Simulation summary

DFT (r2SCAN) predicts that Ca4N2S in #62 has a G of 46 GPa and a Young's modulus E of 114 GPa. r2SCAN+rVV10 predicts that CuGa3As2Se2 in #115 has a net magnetic moment μ of 0.0 μB per atom. DFT (r2SCAN) gives Zn2Ni3SbO8 in #166 a net magnetic moment μ of 0.0 μB per atom. DFT (r2SCAN) gives MoB3 in R-3m a net magnetic moment μ of 0.0 μB per atom. r2SCAN+rVV10 predicts that Zr3O2 in #167 has a computed energy band gap of 0.0 eV. r2SCAN+rVV10 predicts that ThSiS in #139 has a particle elongation (Gibbs–Wulff construction) of 1, a flatness of the equilibrium crystal shape of 1.68, a largest {hkl} Wulff area fraction of 43 %, an area-weighted mean surface energy from the Wulff construction of 1.06 J m-2, an E_f of a 5 nm nanoparticle of -1.327 eV atom⁻¹ and a sphericity of the Wulff shape of 0.88. DFT (r2SCAN) gives Th3Pd5-type Er3Si5 a heat of formation of -0.7 eV atom⁻¹. DFT (r2SCAN) gives BaMg2GaSi in #107 a G of 38 GPa and a Young's modulus E of 90 GPa. DFT (r2SCAN) gives the (20-1) K2Ti8O17 surface in #12 a r2SCAN-calculated energy of nondissociative adsorption of H2 of -0.10 eV. DFT (r2SCAN) gives the (121) Ca3Ni4Ge4 surface in #71 (spin-restricted) a surface formation energy of 0.9 J m-2. G₀W₀@r2SCAN gives In2HfBr6 in R-3 a computed G0W0 band gap of 4.41 eV. DFT (r2SCAN) gives the (001) surface of Fe7Ga in P4/mmm a surface formation energy of 2.0 J m-2.